Calculated properties

rev-vdW-DF2 run on LiTaO3 (Cmcm, orthorhombic) (remark: doubtful: it includes the strain energy of another functional's geometry) finished: energy relative to the R3c structure = 211.9 meV/atom